{"compound": "rhombohedral BiSc2Te", "space_group": "R-3m, rhombohedral", "system": "neutral vacant Bi site (Va_Bi), 28-atom cell", "method": "MN15-L", "DOS within ~0.4 eV of E_F [states/eV per atom]": 0.569}
{"compound": "Ti2Ag", "space_group": "I4/mmm", "system": "Hf substituting for Ag, 1 in 9", "method": "r2SCAN+SOC", "DOS within ~0.4 eV of E_F [states/eV per atom]": 0.821}
{"compound": "cubic AuHfNi4", "space_group": "F-43m, cubic", "system": "Pd-on-Ni substitution (Pd_Ni), 1 in 16", "method": "r2SCAN+rVV10", "DOS within ~0.4 eV of E_F [states/eV per atom]": 0.655}
{"compound": "tetragonal Cd2Ge2Sr", "space_group": "I4/mmm, tetragonal", "system": "Al-on-Ge substitution (Al_Ge), 1 in 10", "method": "GGA-PBEsol", "DOS within ~0.4 eV of E_F [states/eV per atom]": 0.338}
{"compound": "RuCo2Ga4", "space_group": "I4/mmm", "method": "GGA-PBEsol", "remark": "doubtful: two programs disagree under PBEsol", "DOS within ~0.4 eV of E_F [states/eV per atom]": 0.465, "maximum site-projected spin moment [μB]": 0.253}
{"compound": "tetragonal CoIrW2", "space_group": "P4/mmm, tetragonal", "system": "neutral antisite Ir on the W sublattice (Ir_W), 32-atom cell", "method": "GGA-PBEsol", "DOS within ~0.4 eV of E_F [states/eV per atom]": 0.599}
{"compound": "Cd5HgO6", "space_group": "C2/m", "system": "Ga substituting for Cd (site 2 of 3), 1 in 15", "method": "r2SCAN+SOC", "DOS within ~0.4 eV of E_F [states/eV per atom]": 0.038}
{"compound": "orthorhombic Fe3Ni5", "space_group": "Cmmm, orthorhombic", "method": "optPBE-vdW", "DOS within ~0.4 eV of E_F [states/eV per atom]": 0.890, "spin polarisation near the Fermi level [%]": -49.04, "maximum site-projected spin moment [μB]": 2.671}
{"compound": "orthorhombic Al4MoRu", "space_group": "Cmmm, orthorhombic", "system": "Ga-on-Al substitution (Ga_Al) (next to 9 Al, 2 Mo and 3 Ru), 1 in 24", "method": "r²SCAN", "DOS within ~0.4 eV of E_F [states/eV per atom]": 0.809}
{"compound": "monoclinic Mo3STe7Ti", "space_group": "Pm, monoclinic", "system": "neutral vacant Te site (Va_Te) (site 7 of 7), 24-atom cell", "method": "BEEF-vdW", "DOS within ~0.4 eV of E_F [states/eV per atom]": 0.557}
{"compound": "tetragonal CaGa6Ni", "space_group": "P4/mmm, tetragonal", "system": "neutral vacant Ga site (Va_Ga) (5-fold site), 32-atom cell", "method": "HSE", "DOS within ~0.4 eV of E_F [states/eV per atom]": 0.253}
{"compound": "O2V(R)", "system": "Se-on-O substitution (Se_O), 6.25% Se", "method": "r2SCAN+rVV10", "DOS within ~0.4 eV of E_F [states/eV per atom]": 0.209, "spin polarisation near the Fermi level [%]": 98.81, "net magnetic moment of the simulation cell (spin only) [μB]": 8, "maximum site-projected spin moment [μB]": 1.121}
{"compound": "monoclinic Ge3TaTi4", "space_group": "C2/c, monoclinic", "system": "As-on-Ge substitution (As_Ge) (next to 2 Ge and 8 Ti), 1 in 12", "method": "HSE", "DOS within ~0.4 eV of E_F [states/eV per atom]": 0.487}
{"compound": "Mg4In4Sn", "space_group": "I4/mmm", "system": "neutral Sn interstitial, 27-atom cell", "method": "GGA-PBEsol", "DOS within ~0.4 eV of E_F [states/eV per atom]": 0.392}
{"compound": "HfZr5C5", "space_group": "P-1", "system": "neutral C vacancy (site 2 of 3), 33-atom cell", "method": "GGA-PBEsol", "DOS within ~0.4 eV of E_F [states/eV per atom]": 0.347}
{"compound": "monoclinic Al2In2N3Sb", "space_group": "Pm, monoclinic", "system": "neutral antisite In on the Al sublattice (In_Al) (site 4 of 4), 32-atom cell", "method": "HSEsol", "DOS within ~0.4 eV of E_F [states/eV per atom]": 0.102}